Computed values

When HgCdSeTe in R3m is calculated with PET-OMAD-S (machine-learned potential), the ΔHf is -0.31 eV atom⁻¹.